First-principles data

Crystal & Symmetry & System & Theory & Result \\
\hline
monoclinic ZrO2 & P21/c & Sb on Zr's site, charge +1 & HSE06 hybrid DFT & minimum antimony–oxygen separation r$_{min}$ 1.95 Å; bond-stretching force constant k between Sb and its nearest O neighbor 12.8 eV/Å²; d(Sb–O) for the 2nd closest O atom 1.98 Å; radial Sb–O force constant k$_r$ (2nd closest neighbouring O atom) 10.8 eV/Å²; 3rd to 4th shortest Sb–O interatomic distance 2.01 Å; Sb–O stretching force constant for the 3rd to 4th nearest O atoms 8.7 eV/Å² \\
alpha-aluminum oxide & R-3c & Sb$_{\mathrm{Al}}$ defect, q = -2, Sb displaced from the lattice site after relaxation & HSE06 hybrid DFT & d(Sb–O) for the 3 closest O neighboring Sb or its starting site 2.08 Å; longitudinal force constant between Sb and each of the 3 nearest O atoms neighboring it or its starting site 11.1 eV/Å²; length of the 4th to 6th shortest Sb···O contacts among O atoms neighboring Sb or its site before relaxation 2.76 Å; stretching constant k(Sb–O) for the 4th–6th nearest O among atoms neighboring Sb or its starting site 2.4 eV/Å² \\